| Crystal | Method | Shortest bond from adsorbate Al to surface Co [Å] | Shortest bond from adsorbate Al to surface Al [Å] | Shortest bond from adsorbate H to surface Co [Å] | Al-N bond length within the adsorbate [Å] | C-N bond length within the adsorbate [Å] | Al-H bond length within the adsorbate [Å] |
|---|---|---|---|---|---|---|---|
| AlH₂(N(CH₃)₂) on the Al/Co termination of CoAl(110) | rev-vdW-DF2 | 2.33 | 2.80 | 1.53 | 1.78 | 1.45 | 1.97 |